DFT results

Compound; Space group; Method; Heat of formation [eV per atom]
CuAu2InSb2; P-4m2; PET-OMat-S (machine-learned potential); 0.01